{"compound": "orthorhombic ZrSnS3Se", "space_group": "Pmn2_1", "system": "two-dimensional structure, 2 layers", "method": "r²SCAN+D3(BJ)", "cleavage energy [J/m2]": 0.3}
{"compound": "monoclinic RhSbSe4", "space_group": "C2/m", "system": "two-dimensional structure, 4 layers", "method": "rVV10", "cleavage energy [J/m2]": 0.5}
{"compound": "NbSe2Br2", "space_group": "C2/m", "system": "sheet, 2 layers", "method": "r²SCAN+D3(BJ)", "cleavage energy [J/m2]": 0.3}
{"compound": "LuSbI6", "space_group": "C2", "system": "sheet, 3 layers", "method": "MACE-MPA-0+D3(BJ) (machine-learned potential)", "cleavage energy [J/m2]": 0.2}
{"compound": "monoclinic CdSbO2F", "space_group": "P2_1/m", "system": "two-dimensional structure, 2 layers", "method": "rVV10", "cleavage energy [J/m2]": 1.1}
{"compound": "monoclinic NaH2I", "space_group": "P2_1/m", "system": "two-dimensional structure, 3 layers", "method": "r²SCAN+D3(BJ)", "cleavage energy [J/m2]": 0.1}
{"compound": "Sb4STe5", "space_group": "Cm", "system": "sheet, 1 layer", "method": "r²SCAN+D4", "cleavage energy [J/m2]": 0.2}
{"compound": "gamma-H4NI", "system": "two-dimensional structure, 2 layers", "method": "BEEF-vdW", "cleavage energy [J/m2]": 0.2}